First-principles data

Ti2Hf2CN in No. 6 / LDA / density of states within about 0.2 eV of the Fermi energy 0.585 states/eV per atom
KAgNaIrH6 in F-43m / AK13 / computed band gap 4.0 eV
BaSrAlTaO6 in F-43m / r²SCAN (remark: doubtful) / directional harmonic mean hole mass ⟨1/mh*⟩⁻¹ 1.171 m_e
CrCoCu2O4 in No. 12 / PET-OMat-S (machine-learned potential) / bulk elastic modulus 151 GPa
Ir2ZnGe in Fm-3m / HSE06 (remark: doubtful: it includes the strain energy of another functional's geometry) / formation energy per atom -0.3 eV/atom
MgCd2ZnSe4 in R3m / HSE03 / computed minimum vertical band gap 1.655 eV / directional harmonic mean hole mass ⟨1/mh*⟩⁻¹ 0.362 m_e / modulus of rigidity (Hill average) 18.47 GPa / VRH Young's modulus 49.48 GPa / elastic stiffness coefficient c11 80.06 GPa / elastic stiffness coefficient c12 38.26 GPa
WPd2 in Immm, +3% biaxial strain in the (001) plane, other dimensions held / HSEsol / density of states within about 0.2 eV of the Fermi energy 0.430 states/eV per atom / mean Fermi speed 6.603 10⁵ m/s / ΔE vs. the undeformed cell 50.58 meV per atom / mean biaxial stress (tension positive) 17.32 GPa
Y2AsTe in No. 166 / PBEsol / density of states within about 0.2 eV of the Fermi energy 0.369 states/eV per atom / mean Fermi speed 6.258 10⁵ m/s / modulus of rigidity (Hill average) 45.29 GPa / VRH Young's modulus 112.9 GPa / elastic stiffness coefficient c11 132.6 GPa / elastic stiffness coefficient c12 36.91 GPa